Computed values

Q: What does PET-OMat-S (machine-learned potential) give for a neutral iron vacancy defect (Vac(Fe)) in FePtNi6 in P4/mmm (32-atom supercell, elemental reference states)?
A: The defect formation energy is 1.87 eV.

Q: What does PBE+D3(BJ) give for a neutral Te vacancy (site 2 of 2) in Mo2SSeTe2 in P3m1 (24-atom cell)?
A: The average outward breathing displacement of the defect's nearest neighbours is -0.048 Å and the maximum displacement of a host atom from its unrelaxed position is 0.071 Å.

Q: What does HSE06@PBE give for Cs8BaPbBr12 in R-3?
A: The calculated band-gap energy is 4.86 eV.

Task: estimate the PW91 result for the NiFe(11-20) surface in R-3m (8.8 Å thick film).
Answer: DOS within ~0.2 eV of EF 1.107 states/eV per atom, spin polarisation in the vicinity of the Fermi level -63.04 % and largest atomic spin magnetic moment 2.923 Bohr magnetons

Task: estimate the DFT-LDA result for a neutral bromine vacancy defect (Vac(Br)) in Sr4SiIBr3 in P-43m (36-atom host supercell).
Answer: average outward breathing displacement of the defect's nearest neighbours 0.563 Å and maximum displacement of a host atom from its unrelaxed position 1.190 Å

Task: estimate the PBE+D3 result for CsRb3Na2O6 in Pmm2.
Answer: formation energy from the elements -1.17 eV per atom

Q: What does PET-OMAD-S+D3(BJ) (machine-learned potential) give for the Sr2MgWO6(100) surface in I4/m (8.3 Å thick film)?
A: The E_surf is 1.79 J m-2.

Q: What does GGA-PBEsol give for the (010) surface of orthorhombic BaF2 in Pnma (4.1 Å film) (remark: doubtful: it includes the strain energy of another functional's geometry)?
A: The E_surf is 0.43 J m-2.
When BaF2 (Fm-3m) is measured, the surface energy is 0.28 J/m² (single crystal, solid-vapour).

Task: estimate the AM05 result for the MnAs(001) surface in Pnma (11.9 Å thick film).
Answer: workfunction 4.63 eV

Q: What does DFT-LDA give for the SrPd2As2(100) surface in I4/mmm (6.5 Å thick film) (remark: doubtful: it includes the strain energy of another functional's geometry)?
A: The E_surf is 1.01 J m-2.

Q: What does revPBE give for F substituting for O in InCu3O2 in R-3m (1 in 8) (remark: doubtful: it includes the strain energy of another functional's geometry)?
A: The substitutional energy is -0.63 eV.

Q: What does GGA-PBE give for the LiC(010) surface in Immm (12.0 Å thick film) (remark: doubtful: it includes the strain energy of another functional's geometry)?
A: The E_surf is 0.88 J m-2.